{"compound": "clean InP(110)", "system": "In atom (in C2H6In; bonded to 2 C, and to P and In of the surface) of reacted InMe3 (split into C2H6In (on In and P) and CH3 (on P)), coverage 0.68 per nm²", "method": "PBEsol ΔSCF on r2SCAN+rVV10 geometries", "remark": "its lab check passed, but had no case like this; other products may be lower", "ΔBE(In 3d5/2) vs. the substrate peak [eV]": -0.63}
{"compound": "monoclinic HfO2", "space_group": "No. 14", "system": "carbon-for-oxygen substitution adjacent to a lanthanum-for-hafnium substitution (C(O)–La(Hf)), on the O site with 3 Hf neighbours at a mean 2.08 Å, net spin 0 μB at charge +3 and 1 μB at charge +2", "method": "DD-r2SCAN", "remark": "it has rearranged away from the named sites", "(+3/+2) triple donor level above the valence band [eV]": 3.39, "(+3/+2) triple donor level below the conduction band [eV]": 3.19}
{"compound": "clean Co(0001) surface", "system": "surface Co atom (bonded to 9 Co, and to W of the adsorbate; level with the adsorbate-free surface's top heavy atom; one of 2 alike) beside the adsorbed product of the step W(CO)5* → W(CO)4* + CO* (earlier: W(CO)6 dissociates at its bond to CO), coverage 1.19 per nm²", "method": "RPBE ΔSCF on r2SCAN+rVV10 geometries", "remark": "its lab check passed, but had no case like this; its calibration, in a metal, may not carry over; the product may have lower forms; about the mean of a spin-split line", "BE(Co 2p3/2) relative to the Fermi edge with single-line experimental calibration [eV]": 778.24}
{"compound": "GaAs", "system": "beryllium-for-gallium substitution adjacent to a selenium-for-arsenic substitution (Be(Ga)–Se(As)), charge 0, atom: Be with 3 As at 2.28 Å and 1 Se at 2.39 Å, part of the defect", "method": "DFT-r2SCAN", "net Bader charge on Be in the ground state [e]": 1.55}
{"compound": "reaction CH3* → CH2* + H* on Si-terminated tetragonal WSi2(112) precovered with 4.8 CH3 per nm²", "system": "1.24 nm² cell", "method": "rev-vdW-DF2", "remark": "this method missed its lab check on clean surfaces' barriers; the surface itself rearranges", "activation energy from the adsorbed reactant [eV]": 0.50, "reverse Ea relative to isolated adsorbed products [eV]": 0.83, "ΔΔE_TS (covered − clean, each vs. gas phase) [eV]": 0.29}
{"compound": "4H-SiC", "space_group": "No. 186", "system": "aluminum-for-silicon substitution adjacent to an aluminum-for-silicon substitution (Al(Si)–Al(Si)), 4H polytype, charge 0, spin 1, on the quasi-cubic site of Si and the quasi-cubic site of Si, about Cs symmetry, nucleus: Si with 4 C at 1.86 to 1.89 Å, 3.57 Å from the atom with the most spin, mean of 2 alike", "method": "DFT-HSE06", "remark": "the ground state is unsure; probably depends on the cell's size; the isotropic part lacks core polarization", "²⁹Si A-tensor principal component of least magnitude [MHz]": 7.83, "intermediate-magnitude principal value of the ²⁹Si hyperfine tensor [MHz]": 8.78, "²⁹Si A-tensor eigenvalue of greatest magnitude [MHz]": 8.93}
{"compound": "ligand-exchange equilibrium [Hf(C6H4O2)(OH)2(H2O)2] + C6H6O2 ⇌ [Hf(C6H4O2)2(H2O)3] + H2O in water", "system": "ligand, in any protonation state: catecholate", "method": "LC-ωPBE-D3(BJ)/SMD//B3LYP-D4 with no outer waters", "remark": "not checked against measurements, and ωB97M-V/SMD's mean absolute error on binding constants is 9.3 log units", "logarithmic equilibrium constant log K at 25 °C": 2.1}
{"compound": "aqueous cleavage of the Si-O bond of Si(OH)3-OPO(OH)2 (a cluster model of phosphosilicate glass) by HF2⁻ with NH4⁺", "system": "3 further explicit waters, etchant at 1 mol/L, its parts already together, associative path", "method": "PBE0-D3(BJ)/SMD//B3LYP-D4", "remark": "this method missed its lab check", "free energy of activation ΔG_act (25 °C, max. rise from reactants or any prior minimum) [kJ mol⁻¹]": 39.0, "base-10 logarithm of the per-bond Eyring rate in s⁻¹ at 25 °C and a pre-associated etchant concentration of 1 mol L⁻¹": 6.0}
{"compound": "a layer of atomic F on the Al/Ir-terminated IrAl(110) surface", "system": "5.9 F atoms/nm²", "method": "BEEF-vdW on rescaled rev-vdW-DF2 geometries", "remark": "the same calculation in rev-vdW-DF2 missed its lab check on pure metals", "⟨E_ads⟩ per F, reference HF(g) − ½ H2(g), negative if exothermic [eV]": -0.83}
{"compound": "BCl3 on chlorine-treated α-Al2O3(0001) with 5.1/nm² terminal Cl and 5.1/nm² bridging OH", "system": "coverage 0.73 per nm², intact", "method": "HSE06-D3//r2SCAN+rVV10", "remark": "not checked against measurements", "binding energy to the surface (negative if bound) [eV]": -0.27}
{"compound": "thermal ALD of Pt on Pt(111) from Pt(CH3)2(CO)2, then O2, then CH3OH", "system": "doses: 10 Pa for 2 s then 100 Pa for 10 s then 100 Pa for 10 s, with 5 s purges", "method": "a mean-field microkinetic model on RPBE//rev-vdW-DF2 (worse than guessing on published processes)", "remark": "this model missed its lab check; the model has no sink for the precursor's carbon, so any that stays limits growth; saturation is unsure, as dense layers rebuild the surface", "lower limit of the ALD temperature window (scanned from 50 to 400 °C) [°C]": 350}
{"compound": "monoclinic HfO2(001) on amorphous SiO2", "system": "O vacancy (charge +2; 5.9 Å into the monoclinic HfO2 from the interface; nearest its centre are O at 2.1 Å, Hf at 2.3 Å and Hf at 2.3 Å) in a stack", "method": "PBEsol on HSE06 geometries", "remark": "atoms' shifts narrowly missed their lab check; one small model of the interface", "defect-induced Hf 4f core-level binding energy shift (initial-state approximation, single atom at 3.6 Å from the defect centre, higher-valued of 2 groups there) [eV]": 0.45, "initial-state O 1s XPS shift produced by the defect at a single atomic site 3.6 Å from its center [eV]": 0.43, "initial-state Hf 4f XPS shift produced by the defect at a single atomic site 3.7 Å from its center [eV]": 0.41}